DFT results

Calculations on a neutral vacancy on the gallium sublattice (V_{Ga}) (site 1 of 3) in ordered Ga1.5Al0.5O3 in #8 (simulation box of 30 atoms) with PBEsol yield a total magnetization of the cell of 3 μB and a largest on-site spin moment of 0.414 μB.

With r2SCAN, we obtain for Sc substituting for Th in BaThBr6 in Pmma (1 in 4) a total magnetization of the cell of 1 μB and a largest on-site spin moment of 0.137 μB.

With PBEsol+U, we obtain for Hf substituting for Bi in tetragonal scheelite BiVO4 in I41/a (1 in 4) a total magnetization of the cell of 1.001 μB and a largest on-site spin moment of 0.946 μB.

With LDA, we obtain for a tin atom occupying an antimony lattice site (Sn_{Sb}) in Ga3PAsSb in #156 (1 in every 4 substituted) (remark: doubtful) a total magnetization of the cell of 0.000 μB and a largest on-site spin moment of 0.000 μB.